[r²SCAN+rVV10] cubic GeTe(100) covered by B2 TbMg(100) (remark: this method failed a lab check: work of separation): work of separation = 2.83 J/m2
[r²SCAN+rVV10 with HSE06 band edges] 2D heterostructure PtSTe/HfSSe: conduction band offset of PtSTe with respect to HfSSe = 0.909 eV